Calculated properties

We ran r²SCAN+rVV10 on C2H8I3N (Pccn) and found that its mean C Bader volume is 10.4 Å3, its mean H Bader volume is 5.8 Å3, its mean N Bader volume is 10.2 Å3 and its mean I Bader volume is 47.7 Å3.
When La2CoCrO6 (P21/c, monoclinic) is calculated with r²SCAN+U, the mean La Bader volume is 16.9 Å3, the mean Co Bader volume is 7.1 Å3, the mean Cr Bader volume is 7.3 Å3 and the mean O Bader volume is 11.1 Å3.
When Sc12Ni6Cu (Im-3, cubic) is calculated with r2SCAN, the mean Sc Bader volume is 14.1 Å3, the mean Ni Bader volume is 23.9 Å3 and the mean Cu Bader volume is 35.0 Å3.
We ran r²SCAN+U on Sr4MnTi3O12 (Im-3m, cubic) and found that its mean Sr Bader volume is 15.3 Å3, its mean Mn Bader volume is 6.6 Å3, its mean Ti Bader volume is 6.6 Å3 and its mean O Bader volume is 12.2 Å3.
We ran r²SCAN+rVV10 on C9H20Cl2O4Ti (P-1, triclinic) and found that its mean Ti Bader volume is 7.5 Å3, its mean H Bader volume is 6.4 Å3, its mean C Bader volume is 8.0 Å3, its mean O Bader volume is 12.9 Å3 and its mean Cl Bader volume is 31.9 Å3.
When SrPd4SnAs2 (P4/mmm, tetragonal) is calculated with r2SCAN, the mean Sr Bader volume is 17.9 Å3, the mean Pd Bader volume is 20.0 Å3, the mean Sn Bader volume is 17.5 Å3 and the mean As Bader volume is 20.7 Å3.
We ran r²SCAN+rVV10 on K2HgZn2Se4 (C2/m, monoclinic) and found that its mean K Bader volume is 21.7 Å3, its mean Hg Bader volume is 22.9 Å3, its mean Zn Bader volume is 14.1 Å3 and its mean Se Bader volume is 34.5 Å3.
We ran r²SCAN+rVV10 on AgAuI2Cl2 (C2/c, monoclinic) and found that its mean Ag Bader volume is 21.5 Å3, its mean Au Bader volume is 21.0 Å3, its mean I Bader volume is 38.2 Å3 and its mean Cl Bader volume is 28.9 Å3.
When stannous carbonate (Pnma, orthorhombic) is calculated with r2SCAN, the mean Sn Bader volume is 22.7 Å3, the mean C Bader volume is 2.9 Å3 and the mean O Bader volume is 14.9 Å3.
When ordered Ba0.75Sr0.25Zn (P4/mmm, tetragonal) is calculated with r2SCAN, the mean Ba Bader volume is 31.1 Å3, the mean Sr Bader volume is 22.5 Å3 and the mean Zn Bader volume is 36.4 Å3.
When Tl2MoO2F4 (Ama2, orthorhombic) is calculated with r2SCAN, the mean Tl Bader volume is 27.6 Å3, the mean Mo Bader volume is 8.7 Å3, the mean O Bader volume is 15.7 Å3 and the mean F Bader volume is 14.0 Å3.
When Fe4Rh4Pd5 (I4/m) is calculated with r2SCAN, the mean Fe Bader volume is 10.5 Å3, the mean Rh Bader volume is 15.7 Å3 and the mean Pd Bader volume is 15.4 Å3.
We ran r2SCAN on oldhamite (calcium sulphide) and found that its mean Ca Bader volume is 13.3 Å3 and its mean S Bader volume is 32.9 Å3.
When Pt2ZnIn2 (P-3m1, trigonal) is calculated with r2SCAN, the mean Pt Bader volume is 22.2 Å3, the mean Zn Bader volume is 12.6 Å3 and the mean In Bader volume is 17.9 Å3.
We ran r2SCAN on Mg6Ag10In (P-31m, trigonal) and found that its mean Mg Bader volume is 6.2 Å3, its mean Ag Bader volume is 24.9 Å3 and its mean In Bader volume is 27.3 Å3.
We ran r2SCAN on ordered Zr0.75Ti0.25N (Pm-3m, cubic) and found that its mean Zr Bader volume is 11.1 Å3, its mean Ti Bader volume is 9.1 Å3 and its mean N Bader volume is 12.5 Å3.
When Y2MnSe4 (Fd-3m, cubic) is calculated with r²SCAN+rVV10, the mean Y Bader volume is 15.0 Å3, the mean Mn Bader volume is 16.1 Å3 and the mean Se Bader volume is 36.4 Å3.
When Li3CaCuN2 (Imma) is calculated with r2SCAN, the mean Li Bader volume is 3.4 Å3, the mean Ca Bader volume is 13.9 Å3, the mean Cu Bader volume is 19.2 Å3 and the mean N Bader volume is 22.8 Å3.
When BeCN2 (Cm, monoclinic) is calculated with r²SCAN+rVV10, the mean Be Bader volume is 1.6 Å3, the mean C Bader volume is 5.0 Å3 and the mean N Bader volume is 14.5 Å3.
When Ru3Ir (Pmm2, orthorhombic) is calculated with r2SCAN, the mean Ru Bader volume is 13.2 Å3 and the mean Ir Bader volume is 15.1 Å3.
When NiPdZnAl (P4mm, tetragonal) is calculated with r2SCAN, the mean Ni Bader volume is 15.3 Å3, the mean Pd Bader volume is 18.7 Å3, the mean Zn Bader volume is 11.6 Å3 and the mean Al Bader volume is 5.8 Å3.
When ordered Mg0.75Cd0.25Se (P-43m, cubic) is calculated with r²SCAN+rVV10, the mean Mg Bader volume is 6.8 Å3, the mean Cd Bader volume is 22.0 Å3 and the mean Se Bader volume is 42.6 Å3.
When NaCa2LaO4 (P2/m) is calculated with r2SCAN, the mean Na Bader volume is 8.4 Å3, the mean Ca Bader volume is 11.9 Å3, the mean La Bader volume is 18.7 Å3 and the mean O Bader volume is 16.7 Å3.
When AgGeTeO6 (C2/c, monoclinic) is calculated with r2SCAN, the mean Ag Bader volume is 15.6 Å3, the mean Ge Bader volume is 6.1 Å3, the mean Te Bader volume is 8.6 Å3 and the mean O Bader volume is 12.9 Å3.
When Cu3Ag (P21/m, monoclinic) is calculated with r2SCAN, the mean Cu Bader volume is 12.0 Å3 and the mean Ag Bader volume is 15.7 Å3.
When ordered Mg2.5Zn0.5In (I4/mmm, tetragonal) is calculated with r2SCAN, the mean Mg Bader volume is 11.1 Å3, the mean Zn Bader volume is 44.7 Å3 and the mean In Bader volume is 35.3 Å3.
When MoPd2Zn (P4/mmm, tetragonal) is calculated with r2SCAN, the mean Mo Bader volume is 14.4 Å3, the mean Pd Bader volume is 16.1 Å3 and the mean Zn Bader volume is 11.2 Å3.
We ran r2SCAN on Ca2Cu7Zn (P-4m2, tetragonal) and found that its mean Ca Bader volume is 13.6 Å3, its mean Cu Bader volume is 17.1 Å3 and its mean Zn Bader volume is 16.5 Å3.
When V12ZnGe3 (Pmmm) is calculated with r2SCAN, the mean V Bader volume is 12.0 Å3, the mean Zn Bader volume is 16.3 Å3 and the mean Ge Bader volume is 18.4 Å3.
When IrCuGe4 (I4/mcm) is calculated with r2SCAN, the mean Ir Bader volume is 18.8 Å3, the mean Cu Bader volume is 11.9 Å3 and the mean Ge Bader volume is 16.1 Å3.
We ran r²SCAN+rVV10 on OsOCl3 (P42/mnm, tetragonal) and found that its mean Os Bader volume is 12.3 Å3, its mean O Bader volume is 12.3 Å3 and its mean Cl Bader volume is 26.2 Å3.
When TlAsTe2 (R3m, rhombohedral) is calculated with r²SCAN+rVV10, the mean Tl Bader volume is 31.6 Å3, the mean As Bader volume is 20.2 Å3 and the mean Te Bader volume is 34.9 Å3.